Simulation summary

Task: estimate the PET-OMat-S (machine-learned potential) result for ordered Ta$_{0.5}$Nb$_{0.5}$N [Imm2, orthorhombic].
Answer: G$_{VRH}$ 220.6 GPa and VRH Young's modulus 542.1 GPa

Q: What does r2SCAN give for Ca1 Ge1 Si1 [R3m, rhombohedral]?
A: The volume per atom is 23.1 Å³/atom.

Q: What does PBE+rVV10L give for ordered Na$_{0.5}$Li$_{1.5}$SbNbO$_{6}$ [R3, rhombohedral] (remark: doubtful: it includes the strain energy of another functional's geometry)?
A: The ΔE$_{f}$ is -2.16 eV per atom.

Q: What does PBEsol give for the C14 Laves phase NbFe$_{2}$(10$\bar{1}$0) surface (t$_{film}$ = 4.1 Å)?
A: The magnetic moment is 1.13 Bohr magnetons per atom.